A substitutional In impurity at the Zn site (4-fold site) in CaZn3Al (space group I4mm, No. 107) (1 out of 15) was studied in PBEsol, where its density of electronic states g(E) within roughly 0.4 eV on either side of the Fermi level equals 0.404 states/eV per atom.
Experimentally, Fe3Ga (Fm-3m) has an ordered moment of 2.18 μB (for Fe, 298 K, site D). Fe3Ga (space group Cmcm) was studied in v2-sregTM, where its density of electronic states g(E) within roughly 0.4 eV on either side of the Fermi level equals 0.680 states/eV per atom, its spin polarization near the Fermi level equals -18.01 % and its largest on-site spin moment equals 2.260 Bohr magnetons.
Within r2SCAN, GdCdGa (space group P31m, No. 157) is found to have a density of electronic states g(E) within roughly 0.4 eV on either side of the Fermi level of 0.276 states/eV per atom, a spin polarization near the Fermi level of 15.12 % and a largest on-site spin moment of 7.122 Bohr magnetons.
Mg5MnPt6 (space group Immm, No. 71) was studied in r2SCAN, where its density of electronic states g(E) within roughly 0.4 eV on either side of the Fermi level equals 0.230 states/eV per atom, its spin polarization near the Fermi level equals -3.27 % and its largest on-site spin moment equals 4.211 Bohr magnetons.
A substitutional Sb impurity at the Ir site in pyrochlore iridate Y2Ir2O7 (1 out of 8) was studied in HSE06, where its density of electronic states g(E) within roughly 0.4 eV on either side of the Fermi level equals 0.159 states/eV per atom.
Within PBEsol, orthorhombic Cu3AsS4 is found to have a density of electronic states g(E) within roughly 0.4 eV on either side of the Fermi level of 0.211 states/eV per atom.
ZrSnS3Se (space group Cm, No. 8) was studied in r2SCAN+D3(BJ), where its density of electronic states g(E) within roughly 0.4 eV on either side of the Fermi level equals 0.119 states/eV per atom.
Within HSE06, MgNiP (space group P4/nmm, No. 129) is found to have a density of electronic states g(E) within roughly 0.4 eV on either side of the Fermi level of 0.345 states/eV per atom.
A neutral Ti-on-Nb antisite (site 2 of 3) in Nb2TiC3 (space group C2/m, No. 12) (36-atom supercell) was studied in r2SCAN+SOC, where its density of electronic states g(E) within roughly 0.4 eV on either side of the Fermi level equals 0.321 states/eV per atom.
A substitutional Zn impurity at the Ag site (site 6 of 7) in Pd5Ag7Sn3Sb (space group Pm, No. 6) (1 out of 14) was studied in HSE06, where its density of electronic states g(E) within roughly 0.4 eV on either side of the Fermi level equals 0.314 states/eV per atom.
Within HISS, Pt2CuZn (space group I4/mmm, No. 139) is found to have a density of electronic states g(E) within roughly 0.4 eV on either side of the Fermi level of 0.248 states/eV per atom.
A neutral In-on-Y antisite in YAuIn (space group P31m, No. 157) (27-atom supercell) was studied in r2SCAN, where its density of electronic states g(E) within roughly 0.4 eV on either side of the Fermi level equals 0.399 states/eV per atom.
A neutral Te-on-Sb antisite in SbTe5 (space group P2/m) (48-atom cell) was studied in HSE06, where its density of electronic states g(E) within roughly 0.4 eV on either side of the Fermi level equals 0.314 states/eV per atom.
A substitutional Sr impurity at the Lu site in Lu3TlC (space group Pm-3m, No. 221) (1 out of 24) was studied in SG4, where its density of electronic states g(E) within roughly 0.4 eV on either side of the Fermi level equals 0.452 states/eV per atom.
Within r2SCAN, Y3BiTe2 (space group C2/m, No. 12) is found to have a density of electronic states g(E) within roughly 0.4 eV on either side of the Fermi level of 0.481 states/eV per atom, a GH of 31.27 GPa, a Hill Young's modulus EH of 80.44 GPa, a ν_VRH of 0.286, a vL (polycrystal) of 3.939 km/s and a polycrystalline transverse sound velocity of 2.156 km/s.
A neutral Ti-on-Bi antisite in Ti4GeC2Bi (space group P-6m2, No. 187) (32-atom supercell) was studied in revTPSS, where its density of electronic states g(E) within roughly 0.4 eV on either side of the Fermi level equals 0.606 states/eV per atom.
Within HSEsol, GdIrIn (space group P31m) is found to have a density of electronic states g(E) within roughly 0.4 eV on either side of the Fermi level of 0.517 states/eV per atom, a spin polarization near the Fermi level of 9.81 % and a largest on-site spin moment of 7.121 Bohr magnetons.
Within r2SCAN+SOC, In substituting for Mg in MgHfNiZn (space group F-43m) (1 in 8) is found to have a density of electronic states g(E) within roughly 0.4 eV on either side of the Fermi level of 0.446 states/eV per atom.
A neutral Ge vacancy (site 2 of 7) in Ge7Si4C3 (space group R3m) (42-atom cell) was studied in HSE06, where its density of electronic states g(E) within roughly 0.4 eV on either side of the Fermi level equals 0.097 states/eV per atom.
A neutral vacant Pd site (next to 12 Pd) in Pd4Ag (space group R-3m, No. 166) (35-atom supercell) was studied in HSE06, where its density of electronic states g(E) within roughly 0.4 eV on either side of the Fermi level equals 0.923 states/eV per atom.
WSi4C5 (space group P3m1) was studied in PBEsol, where its density of electronic states g(E) within roughly 0.4 eV on either side of the Fermi level equals 0.203 states/eV per atom.
A substitutional In impurity at the Sn site in Au5Sn (space group R32, No. 155) (1 out of 4) was studied in HSE12s, where its density of electronic states g(E) within roughly 0.4 eV on either side of the Fermi level equals 0.234 states/eV per atom.
Y2Ir4CoSi3 (space group P-4m2, No. 115) was studied in HSE12s, where its density of electronic states g(E) within roughly 0.4 eV on either side of the Fermi level equals 0.406 states/eV per atom, its spin polarization near the Fermi level equals -5.01 % and its largest on-site spin moment equals 2.290 Bohr magnetons.
A substitutional Rb impurity at the Ba site in Ba2Nb5O9 (space group P4/mmm, No. 123) (1 out of 4) was studied in optB88-vdW, where its density of electronic states g(E) within roughly 0.4 eV on either side of the Fermi level equals 0.218 states/eV per atom.
Within PBEsol, Al substituting for Ga (12-fold site) in Tb4PtGa12 (space group Im-3m) (1 in 24) is found to have a density of electronic states g(E) within roughly 0.4 eV on either side of the Fermi level of 1.571 states/eV per atom, a spin polarization near the Fermi level of -84.60 %, a net spin magnetisation per cell of 47.08 Bohr magnetons and a largest on-site spin moment of 5.894 Bohr magnetons.
Within PBEsol, Ti substituting for V (site 4 of 7) in V15W (space group Cmmm) (6.67% Ti) is found to have a density of electronic states g(E) within roughly 0.4 eV on either side of the Fermi level of 1.593 states/eV per atom.
A neutral Ge-on-Ti antisite (next to 4 Ge and 1 Si) in Ti2V2GeSi (space group P4mm, No. 99) (24-atom supercell) was studied in optB88-vdW, where its density of electronic states g(E) within roughly 0.4 eV on either side of the Fermi level equals 0.691 states/eV per atom.
A neutral vacant Al site in Ti4AlSiN2 (space group P-6m2, No. 187) (32-atom supercell) was studied in r2SCAN+D3(BJ)-ATM, where its density of electronic states g(E) within roughly 0.4 eV on either side of the Fermi level equals 0.525 states/eV per atom.
Within SOGGA, a neutral vacant W site (site 1 of 2) in TaNbW2Co12 (space group P3m1, No. 156) (48-atom supercell) is found to have a density of electronic states g(E) within roughly 0.4 eV on either side of the Fermi level of 1.115 states/eV per atom, a spin polarization near the Fermi level of -16.74 %, a net spin magnetisation per cell of 15.55 Bohr magnetons and a largest on-site spin moment of 1.067 Bohr magnetons.
Within LDA, Pd2Au7 (space group P-31m) is found to have a density of electronic states g(E) within roughly 0.4 eV on either side of the Fermi level of 0.402 states/eV per atom.
Within r2SCAN, a substitutional Hf impurity at the Ti site (next to 8 Ti, 2 W and 4 Zn) in Ti5WZn2 (space group I4/mmm, No. 139) (1 out of 20) is found to have a density of electronic states g(E) within roughly 0.4 eV on either side of the Fermi level of 1.194 states/eV per atom.
Within r2SCAN, Hf2Ta3Sb4 (space group Cm, No. 8) is found to have a density of electronic states g(E) within roughly 0.4 eV on either side of the Fermi level of 0.556 states/eV per atom and a ΔE_mix vs. I4/m Hf5Sb4 and I4/m Ta5Sb4 of 49.12 meV per atom.